Within MACE-MPA-0 (machine-learned potential), tetragonal PbHfSrBaO6 (#131) (remark: without LO-TO splitting) is found to have a highest zone-center phonon frequency of 736 cm-1.